Computed values

1. YSc$_{3}$Hf (space group Pmma): r2SCAN Fermi-level density of states 1.23 per eV per atom